First-principles data

InGaZnO₄ (amorphous, low density, 4.75 g/cm³), Ga atom (bonded to 4 O; 3.81 Å from the defect) at interstitial H (charge -1; as a hydroxyl; nearest metals Zn at 2.4 Å, In at 2.7 Å, In at 2.8 Å, Zn at 2.9 Å and In at 2.9 Å); HSE06 on r²SCAN geometries (remark: such values missed their lab check; a learned potential made the glass; metals trap two of the electrons, and in HSE06 such forms are almost never as stable as charge +1; includes a lasting rearrangement of the glass); ⁷¹Ga QCC (C_Q): 30.8 MHz